Calculated properties

According to ωB97M-V/SMD//B3LYP-D4, the aqueous oxidation of the Cd-S bond of Cd(OH)(H2O)2-SH (a cluster model of CdS) by H2O2 (3 further explicit waters, etchant at 1 mol/L, multistep oxidation) (remark: this method missed its lab check; probably too high, as this functional overestimates saddles with a long O-O bond; the metal has fewer neighbors than in many solids, so may react far more easily than its film; the metal may hold too few waters; ωB97M-V's barriers on metals are below measured ones) has a ΔG‡ at 25 °C (maximum rise in G from the reactants or any prior minimum) of 123.7 kJ/mol and a log10 of the Eyring rate constant per bond (s⁻¹) at 25 °C and 1 M etchant of -8.9.
At the PBE0-D3(BJ)/SMD//B3LYP-D4 level, hydrolytic cleavage of the silicon–oxygen bond of the low-k organosilicate model compound Si(CH3)(OH)2-OSiH3 by H3O⁺ in aqueous acid (with 1 more explicit water and 1 M etchant, adduct-forming associative path) (remark: this method missed its lab check; with so few waters the barrier may be far off) shows a ΔG‡ at 25 °C (maximum rise in G from the reactants or any prior minimum) of 82.4 kJ/mol and a log10 of the Eyring rate constant per bond (s⁻¹) at 25 °C and 1 M etchant of -1.7.
At the ωB97M-V/C-PCM//B3LYP-D4 level, the cleavage of the Ge–Ge bond in the Ge cluster model Ge(OH)2F-GeH3 by aqueous OH⁻ (with 3 extra explicit water molecules and 1 M etchant, via an associative route) (remark: this method missed its lab check; ωB97M-V's barriers for Ge and SiGe are far above those from measured etch rates) shows a ΔG‡ at 25 °C (maximum rise in G from the reactants or any prior minimum) of 87.4 kJ/mol and a log10 of the Eyring rate constant per bond (s⁻¹) at 25 °C and 1 M etchant of -2.5.
According to r2SCAN-D4/SMD//B3LYP-D4, the aqueous oxidation of the Si-Si bond of SiH(OH)-SiH2 in the ring SiH(OH)(SiH2)3 (a cluster model of amorphous silicon) by H2O2 (3 extra explicit H2O, [etchant] = 1 M, multistep oxidation pathway) (remark: this method missed its lab check) has a ΔG‡ at 25 °C (maximum rise in G from the reactants or any prior minimum) of 44.5 kJ/mol and a log10 of the Eyring rate constant per bond (s⁻¹) at 25 °C and 1 M etchant of 5.0.
According to ωB97M-V/SMD//B3LYP-D4, HF attack on a MoO2(OH)-OMoO2OH cluster representing MoO3 with Mo–O bond rupture in aqueous medium (with 3 extra explicit water molecules and 1 M etchant, route where the new group first attaches to the metal) (remark: this method missed its lab check; the metal has fewer neighbors than in many solids, so may react far more easily than its film; the metal may hold too few waters; ωB97M-V's barriers on metals are below measured ones; forms with a further bridge, which can be much lower, were left out) has a ΔG‡ at 25 °C (maximum rise in G from the reactants or any prior minimum) of 37.8 kJ/mol and a log10 of the Eyring rate constant per bond (s⁻¹) at 25 °C and 1 M etchant of 6.2.
According to ωB97M-V/C-PCM//B3LYP-D4, the aqueous cleavage of the Si-N bond of SiF3-N(SiH3)2 (a cluster model of silicon nitride) by NH2OH (by its O) (3 further explicit waters, etchant at 1 mol/L, associative path) (remark: this method missed its lab check; ωB97M-V's Si-N barriers are far below those from measured etch rates) has a free energy of activation ΔG_act (25 °C, max. rise from reactants or any prior minimum, even off-path) of 57.8 kJ/mol.
According to ωB97M-V/SMD//B3LYP-D4, Si-O bond breaking by H3PO4(aq) plus H3O⁺(aq) in SiO2 modeled as a Si(OH)3-OSiH3 cluster (3 additional explicit water molecules, 1 M preassociated etchant, associative pathway) (remark: this method missed its lab check; a lower path may exist) has a ΔG‡ at 25 °C (maximum rise in G from the reactants or any prior minimum) of 75.4 kJ/mol and a log10 k (Eyring, per bond, k in s⁻¹, 25 °C, 1 M preassociated etchant) of -0.4.
At the ωB97M-V/C-PCM//B3LYP-D4 level, the aqueous cleavage of the Si-O bond of Si(OSiH3)F2-OSiH3 (a cluster model of SiO2) by HF2⁻ (6 further explicit waters, etchant at 1 mol/L, associative path) (remark: this method missed its lab check) shows a ΔG‡ at 25 °C (maximum rise in G from the reactants or any prior minimum) of 39.6 kJ/mol and a log10 of the Eyring rate constant per bond (s⁻¹) at 25 °C and 1 M etchant of 5.9.
According to ωB97M-V/C-PCM//B3LYP-D4, the reaction of the F⁻ anion with TaO(OH)2–OTaO(OH)2 (model compound for Ta2O5) that cleaves the Ta–O linkage in water (with 3 extra explicit water molecules and 1 M etchant, route where the new group first attaches to the metal) (remark: this method missed its lab check; the metal has fewer neighbors than in many solids, so may react far more easily than its film; the metal may hold too few waters; ωB97M-V's barriers on metals are below measured ones; forms with a further bridge, which can be much lower, were left out) has a ΔG‡ at 25 °C (maximum rise in G from the reactants or any prior minimum) of 75.2 kJ/mol and a log10 of the Eyring rate constant per bond (s⁻¹) at 25 °C and 1 M etchant of -0.4.
According to DLPNO-CCSD(T)/CBS//B3LYP-D4 plus ωB97M-V/SMD solvation, the aqueous cleavage of the Si-Si bond of SiH(OSiH3)(SiH3)-SiH3 (a cluster model of silicon's native oxide) by acid hydrolysis with H3O⁺ (microsolvated by 3 additional H2O, c(etchant) = 1 mol/L, direct path without an adduct) (remark: this method missed its lab check; probably too high, as the hydronium must stay beside the bond) has a ΔG‡ at 25 °C (maximum rise in G from the reactants or any prior minimum) of 180.2 kJ/mol and a log10 of the Eyring rate constant per bond (s⁻¹) at 25 °C and 1 M etchant of -18.8.
According to PBE0-D3(BJ)/SMD//B3LYP-D4, the wet-etch step in which H2O2 cleaves the Al-N bond of AlF2(H2O)-NHAl(OH)2(H2O), a cluster representing AlN, in water without breaking its own O-O bond (3 additional explicit water molecules, 1 M etchant, alternative to the lowest pathway found, incoming group binds to the metal first) (remark: this method missed its lab check; rough, as a constrained structure stands in for a saddle; the metal has fewer neighbors than in many solids, so may react far more easily than its film; the metal may hold too few waters; ωB97M-V's barriers on metals are below measured ones; forms with a further bridge, which can be much lower, were left out) has a ΔG‡ at 25 °C (maximum rise in G from the reactants or any prior minimum) of 62.4 kJ/mol.
According to ωB97M-V/SMD//B3LYP-D4, the aqueous cleavage of the Ti-N bond of Ti(OOH)(OH)2-NHTi(OH)3 (a cluster model of titanium nitride in peroxide) by H3PO4 (with 3 extra explicit water molecules and 1 M etchant, route where the new group first attaches to the metal) (remark: this method missed its lab check; the metal has fewer neighbors than in many solids, so may react far more easily than its film; the metal may hold too few waters; ωB97M-V's barriers on metals are below measured ones; forms with a further bridge, which can be much lower, were left out) has a ΔG‡ at 25 °C (maximum rise in G from the reactants or any prior minimum) of 31.2 kJ/mol and a log10 of the Eyring rate constant per bond (s⁻¹) at 25 °C and 1 M etchant of 7.3.
At the r2SCAN-D4/SMD//B3LYP-D4 level, the aqueous cleavage of the Si-O bond of SiF-O at a corner of the cage Si4O6, whose other corners bear H (a cluster model of SiO2) by water (helped by H3PO4) (3 further explicit waters, etchant at 1 mol/L, an alternative to the lowest path found, associative path) (remark: this method missed its lab check) shows a ΔG‡ at 25 °C (maximum rise in G from the reactants or any prior minimum) of 35.0 kJ/mol.
At the LC-ωPBE-D3(BJ)/SMD//B3LYP-D4 level, the aqueous oxidation of the Ge-H bond of GeH2(GeH3)-H (a cluster model of germanium) by H2O2 with F⁻ (3 more explicit waters, c(etchant) = 1 mol/L, etchant preassembled, oxidation in one step) (remark: this method missed its lab check; B3LYP-D4 and ωB97M-V disagree, so the saddle may be misplaced; ωB97M-V's barriers for Ge and SiGe are far above those from measured etch rates) shows a ΔG‡ at 25 °C (maximum rise in G from the reactants or any prior minimum) of 191.9 kJ/mol and a log10 k (Eyring, per bond, k in s⁻¹, 25 °C, 1 M preassociated etchant) of -20.8.
According to ωB97M-V/SMD//B3LYP-D4, Si-N bond rupture at SiF2-NH in the SiF2NH(SiH2NH)3 ring by F⁻ in aqueous solution, as a cluster model of SiN_x (associative alternative to the lowest reaction path identified, at 1 M etchant with 3 more explicit waters) (remark: this method missed its lab check; ωB97M-V's Si-N barriers are far below those from measured etch rates) has a ΔG‡ at 25 °C (maximum rise in G from the reactants or any prior minimum) of 66.4 kJ/mol.
At the DLPNO-CCSD(T)/CBS//B3LYP-D4 plus ωB97M-V/SMD solvation level, Si–N bond cleavage by F⁻ in the silicon nitride cluster model Si(OH)3-NHSiH3 in aqueous solution (with 2 extra explicit water molecules and 1 M etchant, via an associative route) (remark: this method missed its lab check; ωB97M-V's Si-N barriers are far below those from measured etch rates) shows a ΔG‡ at 25 °C (maximum rise in G from the reactants or any prior minimum) of 51.5 kJ/mol and a log10 of the Eyring rate constant per bond (s⁻¹) at 25 °C and 1 M etchant of 3.8.
According to PBE0-D3(BJ)/SMD//B3LYP-D4, Si–Si bond scission in SiH(SiH3)(OH)-SiH3 (Si cluster model) by aqueous F⁻ in the presence of NH4⁺ (associative route in 1 M pre-associated etchant with 3 extra explicit solvent waters, an alternative to the lowest-lying route located) (remark: this method missed its lab check) has a ΔG‡ at 25 °C (maximum rise in G from the reactants or any prior minimum) of 71.9 kJ/mol.
According to ωB97M-V/SMD//B3LYP-D4, H3O⁺-mediated Sn–O bond hydrolysis in Sn(OH)F2–OSn(OH)3 (SnO2 cluster model) in aqueous solution (3 extra explicit H2O, [etchant] = 1 M, hydrolysis pathway) (remark: this method missed its lab check; the metal has fewer neighbors than in many solids, so may react far more easily than its film; the metal may hold too few waters; ωB97M-V's barriers on metals are below measured ones; forms with a further bridge, which can be much lower, were left out) has a ΔG‡ at 25 °C (maximum rise in G from the reactants or any prior minimum) of 62.5 kJ/mol and a log10 of the Eyring rate constant per bond (s⁻¹) at 25 °C and 1 M etchant of 1.9.
At the PBE0-D3(BJ)/SMD//B3LYP-D4 level, the NH3-aided aqueous reaction of water with the SiGe model cluster GeH2(OH)-SiH3 that breaks the Ge–Si bond (associative alternative to the lowest reaction path identified, at 1 M etchant with 3 more explicit waters) (remark: this method missed its lab check; ωB97M-V's barriers for Ge and SiGe are far above those from measured etch rates) shows a ΔG‡ at 25 °C (maximum rise in G from the reactants or any prior minimum) of 120.3 kJ/mol.
At the ωB97M-V/C-PCM//B3LYP-D4 level, the aqueous cleavage of the Si-O bond of Si(NH2)(OH)2-OSiH3 (a cluster model of silicon oxynitride) by H3PO4 (3 further explicit waters, etchant at 1 mol/L, an alternative to the lowest path found, associative path) (remark: this method missed its lab check; rough, as a constrained structure stands in for a saddle) shows a ΔG‡ at 25 °C (maximum rise in G from the reactants or any prior minimum) of 68.2 kJ/mol.
According to r2SCAN-D4/SMD//B3LYP-D4, the Si-Si bond-breaking attack of OH⁻(aq) on the SiH(SiH3)2-SiH3 cluster model of silicon (with 3 extra explicit water molecules and 1 M etchant, via an associative route) (remark: this method missed its lab check) has a ΔG‡ at 25 °C (maximum rise in G from the reactants or any prior minimum) of 58.8 kJ/mol and a log10 of the Eyring rate constant per bond (s⁻¹) at 25 °C and 1 M etchant of 2.5.
According to ωB97M-V/C-PCM//B3LYP-D4, aqueous germanium–germanium bond oxidation in the Ge(OH)F2–GeH3 cluster model of Ge with HO2⁻ as the oxidant (3 extra explicit H2O, [etchant] = 1 M, multistep oxidation pathway) (remark: this method missed its lab check; B3LYP-D4 and ωB97M-V disagree, so the saddle may be misplaced; probably too high, as this functional overestimates saddles with a long O-O bond; ωB97M-V's barriers for Ge and SiGe are far above those from measured etch rates) has a free energy of activation ΔG_act (25 °C, max. rise from reactants or any prior minimum, even off-path) of 87.0 kJ/mol and a log10 of the Eyring rate constant per bond (s⁻¹) at 25 °C and 1 M etchant of -2.5.
According to ωB97M-V/C-PCM//B3LYP-D4, the aqueous cleavage of the Zn-O bond of Zn(OH)(H2O)2-OZn(OH)(H2O)2 (a cluster model of an oxide of In, Ga, Zn or Sn, such as IGZO or ITO) by acetic acid (3 additional explicit water molecules, 1 M etchant, alternative to the lowest pathway found, incoming group binds to the metal first) (remark: this method missed its lab check; the metal has fewer neighbors than in many solids, so may react far more easily than its film; the metal may hold too few waters; ωB97M-V's barriers on metals are below measured ones; forms with a further bridge, which can be much lower, were left out) has a ΔG‡ at 25 °C (maximum rise in G from the reactants or any prior minimum) of 39.9 kJ/mol.
According to PBE0-D3(BJ)/SMD//B3LYP-D4, hydrolysis of the Si–O bond in the SiO2 cluster model SiF3-OSiH3 by H2O in aqueous solution (pure water, 4 explicit water molecules added, via the associative pathway) (remark: this method missed its lab check) has a ΔG‡ at 25 °C (maximum rise in G from the reactants or any prior minimum) of 36.6 kJ/mol and a log10 of the pseudo-first-order Eyring rate constant per bond in s⁻¹ at 25 °C in pure water of 6.4.